When Cs3Na2Cl5 [Immm] is calculated with a photodiode's simulation (drift-diffusion, with HSE06's gap and AMSET on r2SCAN's bands) (remark: for evenly absorbed light, since the calculation absorbs none), the saturation photocurrent per unit area is 47.5 A/cm².